DFT results

compound  case  method  remark  result
Si(100)-(2×1), with one OH and one H on each dimer, and every OH on the same side of the row  Si atom (in Cl2HSi; bonded to H and 2 Cl, and to O of the surface) of reacted SiHCl3 (split into Cl2H2OSi (with OH from the slab, with no bond to the surface) and Cl (on Si)), coverage 0.85 per nm²  r2SCAN on r2SCAN+rVV10 geometries  other products may be lower  ground-state q$_{Bader}$(Si) 2.92 e; Q$_{Bader}$ of Si (final state, incl. core-hole charge) 2.50 e; adsorbate Bader electron gain in the core-hole state (overstates charge transfer) 0.27
dried a-SiO$_{2}$ with strained, exposed Si atoms and 1.4 free OH groups per nm²  surface Si atom (bonded to 4 O, and to N of the adsorbate; 1.4 Å below the adsorbate-free surface's top heavy atom) beside intact adsorbed HfCp(NMe2)3, adsorption density 0.69 nm⁻²  r2SCAN on r2SCAN+rVV10 geometries  one small patch, and a learned potential made the glass; the surface is metastable, as it has a lower form; partly dissociated, with a bond stretched by over 18%  ground-state q$_{Bader}$(Si) 3.19 e; Q$_{Bader}$ of Si (final state, incl. core-hole charge) 3.21 e
bare (010) surface of NiSi (space group Pnma, b < a and b < c)  surface Si atom (bonded to H, 4 Ni and Si; 0.2 Å above the adsorbate-free surface's top heavy atom) beside reacted EtSH (split into C2H5S (on Si) and H (on Si)), adsorption density 0.89 nm⁻²  r2SCAN on r2SCAN+rVV10 geometries  the thin slab distorts; the surface is metastable, as it has a lower form; other products may be lower  ground-state q$_{Bader}$(Si) 0.95 e; Q$_{Bader}$ of Si (final state, incl. core-hole charge) 0.03 e
β-trisilicon tetranitride  interstitial O neighboring C on the N site, charge +1, on the N site with 3 Si at 1.73 Å, atom: Si with 1 O at 1.62 Å and 3 N at 1.67 to 1.70 Å, 1.6 Å from the defect  r2SCAN meta-GGA  -  Si Bader charge q (ground state) 3.10 e; Si Bader charge variation ΔQ with respect to the perfect lattice 0.02 e
bare CoSi$_{2}$(111) slab whose topmost trilayer is Si–Co–Si  surface Si atom (bonded to 3 Co and 3 Si, and to O of the adsorbate; 0.1 Å below the adsorbate-free surface's top heavy atom) beside reacted acetic acid (split into C2H3O (on Co and Si) and OH (on Si)), adsorption density 0.91 nm⁻²  r2SCAN on r2SCAN+rVV10 geometries  other products may be lower  ground-state q$_{Bader}$(Si) 1.13 e; Q$_{Bader}$ of Si (final state, incl. core-hole charge) 0.27 e
4H-carborundum  interstitial F neighboring B on the C site, 4H polytype, 0 charge state, C site with 4 Si neighbors at 1.89 Å  r2SCAN meta-GGA  -  Bader atomic charge at a single Si site (distance to defect centre: 2.0 Å) 2.60 e; mean Bader charge on 2 Si atoms at 2.2 Å from the defect centre 2.59 e; Bader atomic charge at a single Si site (distance to defect centre: 2.3 Å) 2.84 e; mean Bader charge on 2 C atoms at 2.9 Å from the defect centre -2.71 e; mean Bader charge on 2 C atoms at 3.0 Å from the defect centre -2.74 e; Bader atomic charge at a single C site (distance to defect centre: 3.1 Å) -2.76 e